Q: What does vdW-DF2 give for the (010) surface of Y6ZnSe5 (C2/m) (12.1 Å film)?
A: The D(E) averaged from about 0.2 eV below to about 0.2 eV above EF is 0.539 states/eV per atom.